Calculated properties

r2SCAN run on Ba2Mg3Ag2 (C2/m) finished: interband ε2 (0.5 eV) = 70, interband ε2 (0.75 eV) = 58, interband ε2 (1 eV) = 37, interband ε2 (1.25 eV) = 25, interband ε2 (1.5 eV) = 18, interband ε2 (2 eV) = 11
r2SCAN run on Sc2Mo4Al3C3 (Cmcm) finished: mean Bader basin volume (Sc) = 10.9 Å³, mean Bader basin volume (Mo) = 16.5 Å³, mean Bader basin volume (Al) = 16.6 Å³, mean Bader basin volume (C) = 10.8 Å³
r²SCAN+rVV10 shifted to the HSE06 gap run on Ba3PbBr8 (#139) finished: refractive index at long wavelengths = 1.91, electronic permittivity = 3.64, refractive index at 589 nm = 1.96, birefringence at long wavelengths = 0.001, birefringence at 589 nm = 0.002, Abbe number = 24
r2SCAN run on HoReB4 (#55) finished: reflectance (450 nm) = 42 %, reflectance (550 nm) = 44 %, reflectance (633 nm) = 44 %, reflectance (650 nm) = 45 %